{"compound": "Sr2HfNbO6", "space_group": "P4/mmm", "method": "PBEsol", "ΔEf [eV per atom]": -3.13}